Calculations on a Si atom (in C3H9Si; bonded to 3 C, and to O of the surface) of reacted SiMe3(NMe2) (split into C3H9Si (on O) and C3H9N (with CH3 from the slab, with no bond to the surface)) on OCH₃-terminated α-cristobalite SiO₂(101) (4.9 OCH₃/nm²) (adsorbed at a surface density of 0.61 × 10¹⁴ per cm²) with PBEsol ΔSCF on r2SCAN+rVV10 geometries (remark: its lab check passed, but had no case like this; other products may be lower) yield a binding energy Eb of the silicon 2p3/2 level with respect to the vacuum level of the surface without adsorbates (calibrated to one measured line) of 105.49 eV and a Si 2p3/2 binding energy shift relative to the substrate peak of -1.90 eV.